DFT (PBEsol) run on perovskite BaTiO3:La,Al (3 La_Ba + 3 Al_Ti per 8 f.u.), Cm structure, one quasi-random supercell, no external stress, pseudo-cubic axes a, b, c from shortest to longest (remark: the same calculation in r2SCAN+rVV10 missed its lab check; the cell is polar, so this may be a frozen ferroelectric's response) finished: soft-mode wavenumber along a = 128 1/cm, frequency of the soft mode polarized along b = 44 1/cm, frequency of the c-polarised soft phonon = 44 1/cm, soft-mode fraction of the ionic dielectric constant along a = 0.11, relative contribution of the soft mode to the lattice dielectric constant along b = 0.46, c-axis soft-mode contribution normalized to the c-axis ionic dielectric constant = 0.46